Calculated properties

Compound  Case  Functional  Remark  Result
cleavage of the Si-N bond in Si(OH)3-NH2 (a Si3N4 model cluster) by aqueous F⁻  4 further explicit waters, etchant at 1 mol/L, associative path  LC-ωPBE-D3(BJ)/SMD//B3LYP-D4  this method missed its lab check  ΔG(separated reactants → adduct IM3) at 25 °C 6.6 kJ/mol; ΔG(isolated reactants → Si–N cleavage TS4) at 25 °C 18.2 kJ/mol; Gibbs free energy of the product complex relative to the separated reactants at 25 °C -23.4 kJ/mol
substitutional Cu at a top-layer Al site of the Al-terminated θ-CuAl2(001) surface  -  rev-vdW-DF2  this method missed its lab check on pure metals  E_f(Cu_Al) with respect to solid Cu and Al 0.28 eV; energy of segregation from the corresponding site 4.7 Å deep to this site (negative if favorable) -0.02 eV
the aqueous cleavage of the Si-O bond of Si(OH)3-OSiF3 (a cluster model of SiO2) by H3PO4  3 further explicit waters, etchant at 1 mol/L, associative path  LC-ωPBE-D3(BJ)/SMD//B3LYP-D4  this method missed its lab check  Gibbs free energy of the reactant complex relative to the separated reactants at 25 °C 15.8 kJ/mol; activation free energy from the separated reactants to the first transition state (Si–O bond formation) at 25 °C 59.8 kJ/mol; Gibbs free energy change for forming the intermediate adduct from the separated reactants at 25 °C 33.8 kJ/mol; free energy of the second transition state (Si–O bond breaking and hydrogen transfer) with respect to the isolated reactants at 25 °C 69.1 kJ/mol; Gibbs free energy of the product complex relative to the separated reactants at 25 °C 23.0 kJ/mol
bond cleavage in isolated Ni(CO)(N2)⁻ giving Ni(CO)⁻ + N2  -  ωB97M-V//ωB97X-D3(BJ)  not checked against measurements; the double hybrid and the other functionals disagree  D(0 K) 0.91 eV
SiO2-covered Si(001) (model #3)  Si atom (bonded to 1 O at 1.66 Å and 3 Si at 2.29 to 2.61 Å; 1.4 Å from the defect's centre; 0.9 Å into the Si from the interface) at an O vacancy (charge 0; 0.4 Å into the Si from the interface) in a stack  HSE06 ΔSCF  atoms' shifts narrowly missed their lab check; one small model of the interface; the frozen core made Si's shifts 12% too large in test molecules  Si 2p CLS vs. the average BE inside defect-free Si 0.87 eV
gas-phase reaction Ru(PhEt)(chd) → Ru(chd) + PhEt  PhEt: ethylbenzene, chd: 1,3-cyclohexadiene  RPBE//PBE0-D3(BJ)  not checked against measurements  molar enthalpy of reaction at 298 K 222.5 kJ/mol
interstitial C near the interface of SiO2 on 4H-SiC(1-100)  3.9 Å into the 4H-SiC from interface 1, bonded to 1 C + 2 Si at charge +2, bonded to 1 C + 3 Si at charge -2  HSE06 hybrid DFT  one site in one model  net spin moment, q = -1 1 μB; shortest bond length of the C atom, to C, charge state -1 1.443 Å; q_IAO(C), charge state -1 -0.83 e; peak single-atom spin from Hirshfeld population analysis, on C, in the -1 charge state 0.47 μB
abstraction reaction Nb(CH3)3Cl2 + SiH3 → Nb(CH3)3Cl + SiH3Cl in the gas phase  -  r2SCAN-D4//ωB97X-D3(BJ)  the same calculation in ωB97M-V missed its lab check on transition metals' reaction enthalpies  enthalpy change from reactants to products at 298 K -52.4 kJ/mol